Interstitial oxygen (O_i) in monoclinic ZrO2 (charge 0, on the O site with 3 Zr at 2.05 to 2.16 Å, atom: O with 1 O at 1.48 Å and 3 Zr at 2.17 to 2.30 Å, bonded to the defect's own O) was studied in r2SCAN ΔSCF (remark: such values missed their lab check), where its O 1s core-level shift relative to the same site in the perfect crystal equals 2.69 eV, its ΔE_B(O 1s) relative to the perfect-crystal O site average equals 2.46 eV, its initial-state term of ΔE_B(O 1s) (defective minus perfect crystal, same site) equals 2.57 eV and its final-state term of the O 1s CLS (referenced to the equivalent site in the defect-free bulk) equals 0.12 eV.
Within RPBE, the N interstitial in the (113) twin boundary of TiSi2 with the C54 structure (one solute atom per 0.72 nm², with a the shortest axis and c the longest) (remark: not checked against measurements) is found to have an energy of the solute at its most stable segregation site minus that at an interstitial site in bulk TiSi2 of -1.73 eV.
the reaction Ti(N(CH3)2)2(NH3)* → Ti(N(CH3)2)(NH3)* + N(CH3)2* on N/Ti-terminated TiN(100) was studied in rev-vdW-DF2 (remark: this method puts whole depositions too far uphill), where its reaction energy with each species adsorbed separately equals 1.33 eV.
the reaction Si(GeH3)F3(g) + e⁻ → SiF3(g) + GeH3⁺(g) + 2e⁻ was studied in r2SCAN-D4//ωB97X-D3(BJ) (remark: not checked against measurements), where its thermochemical onset at 0 K equals 11.35 eV.
Within DFT (PBEsol), a single Pd adatom on Cu(100) (unreacted with the surface) (remark: the same calculation in r2SCAN+rVV10 missed its lab check) is found to have an adsorption energy relative to the isolated gas-phase atom (positive = exothermic) of 3.92 eV.
the gas-phase dissociative ionization e⁻ + W(CO)4(NCMe) → W(CO)4⁺ + MeCN + 2 e⁻ (NCMe: acetonitrile) was studied in PBE0-D3(BJ)//ωB97X-D3(BJ) (remark: not checked against measurements), where its thermochemical onset at 0 K equals 9.88 eV.
the reaction CH3CNCH2* → CH2CNCH2* + H* on Al-terminated θ-CuAl2(001) was studied in harmonic transition-state theory on RPBE//rev-vdW-DF2, where its log10(k_1/s⁻¹), forward step, T = 200 °C equals 0.4, its log10(k_1/s⁻¹), forward step, T = 300 °C equals 2.5 and its log10(k_1/s⁻¹), forward step, T = 400 °C equals 4.0.
Within DFT (PBEsol), a 180° wall with an (010) wall plane in the polar o-phase (Pca2_1) of HfO2 (with the tetragonal pattern reversed and the polar layers in register, which is locally Pbca, strained across the polar axis by +3% along a and 0% along b) (remark: not checked against measurements) is found to have an E_DW of 7.5 mJ/m², a barrier for the whole domain wall to move one step, with oxygen crossing the cation plane of 230.9 mJ/m² and a ΔP_wall, oxygen crossing the cation plane of 142.2 μC/cm2.
Within DD-r2SCAN, B on Ge's site next to interstitial F in diamond-cubic Ge (space group Fd-3m) (in its lowest form at each charge) (remark: the pair may not be bound) is found to have a relaxation volume in charge state -2 with the Fermi level at the valence band maximum of -13.3 Å^3, a V_rel (q = -2, E_F = CBM) of -28.8 Å^3, a lower bound over defect orientations of the formation energy change per unit tensile biaxial strain in the (001) plane, charge -2, Fermi level at VBM of 72 meV/%, an upper bound over defect orientations of the formation energy change per unit tensile biaxial strain in the (001) plane, charge -2, Fermi level at VBM of 84 meV/%, a lowest slope of formation energy vs. tensile strain among defect orientations, uniaxial stress along [110], charge -2, Fermi level at the valence band maximum of 32 meV/% and an upper limit over orientations of the formation energy vs. tensile strain slope, uniaxial stress along [110], charge -2, Fermi energy at the valence band edge of 41 meV/%.
A gallium substitutional on aluminum (GaAl) in alpha-Al2O3 (net spin 1 μB at charge +1 and 0 μB at charge 0) was studied in HSE06 hybrid DFT, where its configuration-coordinate difference ΔQ between the q = +1 and q = 0 equilibrium geometries equals 1.88 amu^½ Å and its maximum ionic displacement between the +1 and 0 charge states equals 0.24 angstrom.
Within HSE06 + Boltzmann transport with a constant relaxation time, CaIr2B2 (space group Fddd) (r2SCAN structure, axes a < b < c) (remark: the same calculation in r2SCAN missed its lab check on Hall coefficients for a constant mean free path; the mean Hall coefficient's sign depends on the scattering that is assumed; so anisotropic that a polycrystal's value can lie far from the mean) is found to have a low-field ordinary Hall constant at 295 K for a field applied along the a direction (positive if hole-like) of 8.42 ×10⁻¹⁰ m³/C, a low-field Hall coefficient R_0 for H ∥ b at T = 295 K of 0.781 ×10⁻¹⁰ m³/C, an ordinary Hall coefficient R_0 in the low-field limit (T = 295 K, H ∥ c, negative for electrons) of -16.7 ×10⁻¹⁰ m³/C and a directional mean of the ordinary Hall coefficient for ω_cτ ≪ 1 at 295 K (R_H < 0 for electrons) of -2.49 ×10⁻¹⁰ m³/C.
the aqueous cleavage of the Si-Si bond of SiH(GeH3)(SiH3)-SiH3 (a cluster model of SiGe) by F⁻ (3 further explicit waters, etchant at 1 mol/L, associative path) was studied in r2SCAN-D4/SMD//B3LYP-D4 (remark: this method missed its lab check; no saddle was found, so a constrained structure stands in for it), where its ΔG(TS2, Si–Si cleavage) vs. separated reactants at 25 °C equals 112.2 kJ/mol.